CsCu3Se2 (space group P-3m1, #164)
functional: r²SCAN
mass that the first step takes up as O2: 6.0 %